First-principles data

When MgZnPb4Sn4Te10 in Pm is calculated with DFT (PBEsol) (remark: doubtful: the gap is so narrow that the bands may be inverted), the average electron effective mass is 0.12 m0.
We ran PET-OMat-S (machine-learned potential) on Nb3Ge2(100) surface in P4/mbm (10.2 Å film) and found that its E_surf is 2.0 J/m².
When neutral antisite silver on the sulfur sublattice in AgS2 in Pa-3 (24-atom cell) is calculated with DFT (r2SCAN), the density of states within about 0.4 eV of the Fermi energy is 0.442 states/eV per atom.
We ran DFT (r2SCAN) on La6RhSn2(10-10) surface in P-62m (7.3 Å film) and found that its WF is 2.6 eV.
When neutral antisite selenium on the silver sublattice in SrAgCrSe3 in P21/m (24-atom cell) is calculated with hybrid DFT (HSE06) (remark: doubtful: the moment doesn't fit the electron count, so bands are partly filled on this k-mesh), the computed occupied-unoccupied gap is 0.000 eV, the total spin magnetic moment of the cell is 12 μB and the highest spin magnetic moment among all atomic sites is 3.275 μB.
We ran hybrid DFT (HSE06) on a neutral Ni vacancy (12-fold site) in Ni6In2C in P4/mmm (36-atom cell) and found that its density of states within about 0.4 eV of the Fermi energy is 0.416 states/eV per atom.
When Hf3TaS7Se in P3m1 is calculated with optB88-vdW (remark: doubtful), the density of states within about 0.4 eV of the Fermi energy is 0.222 states/eV per atom.
We ran hybrid DFT (HSE06) on VW8(110) surface in I4/mmm (6.6 Å film) and found that its density of states within about 0.2 eV of the Fermi energy is 0.687 states/eV per atom.
When neutral antisite palladium on the magnesium sublattice in MgZrPd in P31m (27-atom cell) is calculated with mBEEF, the density of states within about 0.4 eV of the Fermi energy is 0.787 states/eV per atom.
We ran DFT (r2SCAN) on iron substituting for cobalt in HCoOCl in P63mc (12.5% Fe) and found that its a-axis lattice constant is 3.367 Å, its cell length c is 10.28 Å, its avg. dopant–NN distance (3 neighbors) is 2.115 Å and its ΔV/V (per-atom volumes) is 0.648 %.
We ran MACE-MPA-0 (machine-learned potential) on α-LiMgN(110) surface in F-43m (7.0 Å film) and found that its E_surf is 1.2 J/m².
We ran HISS+SOC on the (110) surface of Ba2SrCa in P4mm (6.8 Å film) and found that its WF is 2.4 eV.